DFT results

HfO2 (Pca21), F incorporated on the O sublattice neighboring La incorporated on the Hf sublattice (F_O–La_Hf), charge +1, spin 1/2, on the O site with 3 Hf at a mean 2.10 Å, about C1 symmetry, nucleus: La with 7 O at 2.29 to 2.97 Å and 1 F at 2.46 Å, part of the defect, 2.31 Å from the atom with the most spin by DD-PBE0 on HSE06 geometries (remark: a lower, rearranged state exists; the electron may be partly the host's own) -> atomic spin population (Voronoi partitioning) 0.033 electrons